Simulation summary

formula & space group & system & theory & remark & defect formation energy [eV] & measured \\
\hline
tetragonal Cu$_{2}$AlGaS$_{4}$ & I-4 & neutral Cu vacancy (V$_\text{Cu}$) (site 2 of 2), 32-atom cell, chemical potentials of the pure elements & PBE & - & 0.77 & - \\
trigonal WMoSeTe$_{3}$ & P3m1 & neutral Te vacancy (V$_\text{Te}$) (site 1 of 3), 24-atom cell, chemical potentials of the pure elements & rev-vdW-DF2 & - & 2.60 & - \\
In2GaAlP4 & R3m & neutral Ga-on-Al antisite, 32-atom cell, from the pure elements & r²SCAN & - & 0.49 & - \\
2H-silicon & - & neutral lattice vacancy (V$_\text{Si}$), 36-atom cell, chemical potentials of the pure elements & PBE & - & 3.42 & Si (Fd-3m): vacancy formation energy = 4 eV (single crystal, approximate value, deduced from VH4 complex concentration, quenching of hydrogen-doped samples) \\
trigonal In$_{2}$GaAs$_{2}$Sb & P3m1 & neutral Sb-on-Ga antisite (Sb$_\text{Ga}$) (next to 3 As and 1 Sb), 36-atom cell, chemical potentials of the pure elements & MACE-MPA-0 (machine-learned potential) & - & 0.89 & - \\
CuAu-ordered silver indium diselenide & - & neutral F interstitial (F$_\text{i}$), 32-atom cell, chemical potentials of the pure elements & SevenNet-l3i5+D3(BJ) (machine-learned potential) & - & -1.36 & - \\
LaCoAl4 & Pmma & neutral Al vacancy (next to 2 Co), 24-atom cell, from the pure elements & PBEsol & - & 2.29 & - \\
rhombohedral Hf$_{3}$Zr$_{2}$N$_{5}$ & R-3m & neutral Zr vacancy (V$_\text{Zr}$), 30-atom cell, chemical potentials of the pure elements & PET-OMat-S (machine-learned potential) & - & 2.45 & - \\
2H-silicon carbide & P6$_{3}$mc & neutral Si-on-C antisite (Si$_\text{C}$), in the carbon-rich limit, using a cell of 36 atoms & PBE & doubtful: it includes the strain energy of another functional's geometry & 5.02 & - \\
cubic InBTeF$_{4}$ & F-43m & neutral In vacancy (V$_\text{In}$), 28-atom cell, chemical potentials of the pure elements & r²SCAN & - & 3.26 & - \\
orthorhombic Ca$_{3}$SnSe$_{4}$ & Pmmm & neutral Sn-on-Se antisite (Sn$_\text{Se}$) (site 3 of 3), 32-atom cell, chemical potentials of the pure elements & r²SCAN & - & 4.17 & - \\
RhPtCo3Al10 & Pm & neutral Al vacancy (site 6 of 10), 30-atom cell, from the pure elements & PBEsol & - & 1.98 & - \\
BiTe & P-3m1 & neutral Bi vacancy (site 2 of 3), 36-atom cell, Bi-rich & MACE-MPA-0+D3(BJ) (machine-learned potential) & - & 1.40 & - \\
VMoN2 & P-3m1 & neutral V vacancy, 36-atom cell, from the pure elements & PBE & - & 2.70 & - \\
orthorhombic Mo$_{2}$RuIrO$_{8}$ & Cmmm & neutral O vacancy (V$_\text{O}$) (next to 1 Ir and 2 Mo), 24-atom cell, chemical potentials of the pure elements & PBE & - & 4.07 & - \\
rock salt lead(II) telluride & - & neutral Te vacancy (V$_\text{Te}$), in the lead-rich limit, using a cell of 32 atoms & MACE-MPA-0 (machine-learned potential) & - & 0.81 & - \\
tetragonal NaCuSe & P4/nmm & neutral Se vacancy (V$_\text{Se}$), 24-atom cell, chemical potentials of the pure elements & r²SCAN & - & 2.84 & - \\
As2O5 & Fdd2 & neutral O vacancy (site 3 of 3), 28-atom cell, O-rich & PBEsol & - & 2.20 & - \\
chalcopyrite CuGaTe2 & I-42d & neutral Li interstitial, 32-atom cell, from the pure elements & r²SCAN & doubtful: it includes the strain energy of another functional's geometry & -0.16 & - \\
monoclinic Ti$_{3}$Co$_{4}$Al$_{5}$ & Pm & neutral Al-on-Ti antisite (Al$_\text{Ti}$) (site 2 of 3), 24-atom cell, chemical potentials of the pure elements & r²SCAN & - & 0.69 & - \\
trigonal CdZn$_{2}$S$_{3}$ & P3m1 & neutral Cd vacancy (V$_\text{Cd}$) (site 1 of 2), 36-atom cell, chemical potentials of the pure elements & MACE-MPA-0+D3(BJ) (machine-learned potential) & - & 2.99 & - \\
trigonal Ge$_{5}$Si & P3m1 & neutral native Si interstitial (Si$_\text{i}$), in the silicon-rich limit, using a cell of 24 atoms & LDA & doubtful & 3.53 & - \\
trigonal PbGeSi$_{4}$ & P3m1 & neutral Si vacancy (V$_\text{Si}$) (site 1 of 4), 24-atom cell, chemical potentials of the pure elements & MACE-MPA-0 (machine-learned potential) & - & 1.91 & - \\
tetragonal AlPO$_{4}$ (aluminum orthophosphate) & I-4 & neutral Cu interstitial (Cu$_\text{i}$), biaxially strained by -1.5% in the (001) plane, supercell of 48 atoms, pure-element chemical potentials & r²SCAN & doubtful: it includes the strain energy of another functional's geometry & 4.06 & - \\